Calculated properties

An N atom (in C8H26HfN4; bonded to 2 C and Hf; one of 2 alike) of reacted Hf(NMe2)4 (turned into C8H26HfN4 (with H2 from the slab, on O)) on (010) β-Ga2O3 hydroxylated to 5.8 bridging and 5.8 terminal OH/nm² (surface concentration Γ = 0.73 nm⁻²) was studied in HSE06 ΔSCF on r2SCAN+rVV10 geometries (remark: its lab check passed, but had no case like this; other products may be lower), where its core-level N 1s binding energy (from the vacuum level of the adsorbate-free surface, calibrated to one measured line) equals 402.92 eV.
A surface Hf atom (bonded to 6 O, and to N of the adsorbate; 1.8 Å below the adsorbate-free surface's top heavy atom) beside intact adsorbed SiH3(NMe2) on hydroxylated monoclinic HfO2(-111) surface (2.3 terminal OH/nm², 2.3 bridging OH/nm²) (surface concentration Γ = 0.76 nm⁻²) was studied in r2SCAN+rVV10, where its shortest bond length Hf-O equals 2.07 Å, its longest bond length Hf-O equals 2.29 Å and its bond length Hf-N (to the adsorbate) equals 2.50 Å.
Within RPBE ΔSCF on r2SCAN+rVV10 geometries, a C atom (in a molecule with no bond to the surface; bonded to 3 H and Si; 1.5 Å above the adsorbate-free surface's top heavy atom) of intact adsorbed SiMe3(OMe) on Ru(0001) with one hcp-bound O atom per four top-layer Ru atoms (2×2 periodicity) (surface concentration Γ = 0.99 nm⁻²) (remark: not checked against measurements) is found to have a core-level C 1s binding-energy shift (relative to C bonded to 3 H and Si in gaseous SiMe3(OMe), after adding the adsorbate-free surface's work function) of -0.93 eV.
C on O's site next to Sr on Zr's site in monoclinic ZrO2 in P21/c (charge -2, at a 4-fold site of O, C1 symmetry, local vibrational mode: the only one, an asymmetric Zr-C-Zr stretch) was studied in HSE06 at r2SCAN's lattice (remark: its lab check passed, but had no case like this; the structure may be metastable in r2SCAN), where its harmonic wavenumber equals 881 cm-1.